{"formula": "zinc-blende AlP", "sg": "F-43m", "case": "-1.2% biaxial strain in the (001) plane", "xc": "GFN1-xTB (tight binding)", "volume per atom [Å^3/atom]": 21.2}